Computed values

formula; space group; case; functional; remark; result; experiment
wurtzite Si0.5Ge0.5; P63mc; -; GGA-PBEsol; -; "theoretical widest DOS gap near the Fermi level EF 0.350 eV; theoretical ε(lowest unoccupied) − ε(highest occupied) 0.350 eV"; Si0.5Ge0.5 (alloy, amorphous): optical gap 1.45 eV (film, hydrogenated a-Si,Ge:H, about 50 at.% Ge, glow discharge, Tauc plot)
WTaSi4 (100); Cmmm; 9.2 Å slab; DFT-LDA; -; work function 4.51 eV; -
PdNiGe2; Pmc21; -; r²SCAN; -; near-Fermi-level density of states (DOS, window half-width ≈ 0.2 eV) 0.296 states/eV per atom; -
Pt2Cu2Te3S; I4/mmm; -; GGA-PBEsol; -; near-Fermi-level density of states (DOS, window half-width ≈ 0.4 eV) 0.518 states/eV per atom; -
CdI2-type MgBr2; P-3m1; S substituting for Br, under -0.5% of biaxial strain in the (0001) plane, 1 in 18; PBE+D3(BJ); -; substitution energy 2.50 eV; -
InMnPCl; R3m; 2D form, layer number N = 1; rev-vdW-DF2; doubtful; work function 5.14 eV; -
Ga3AlP2As2; Cm; -; PET-OMat-S+D3(BJ) (machine-learned potential); -; average volume per atom 21.5 Å3/atom; -
TiTaC2; P4/mmm; -; r²SCAN; doubtful; near-Fermi-level density of states (DOS, window half-width ≈ 0.4 eV) 0.249 states/eV per atom; -
LiBiCl2Br2; Cmmm; 2D form, layer number N = 1; r2SCAN+rVV10; -; theoretical lowest direct bandgap 3.680 eV; -
GdCl3 (0001); P63/m; 4.1 Å slab; GGA-PBE; -; electron affinity χ 5.60 eV; -
tetragonal BaFe2As2 (101); -; 11.4 Å slab; r2SCAN+rVV10; doubtful; near-Fermi-level density of states (DOS, window half-width ≈ 0.2 eV) 1.007 states/eV per atom; -
Ta2NbC3 (001); Immm; 14.1 Å slab; GGA-PBE; -; work function 4.20 eV; -